Computed values

Within LDA, orthorhombic Fe3Pt4Ni5 (space group Pmmm) (+2.4% [001] uniaxial strain, lateral dimensions fixed) is found to have a net moment of 1.13 μB/atom.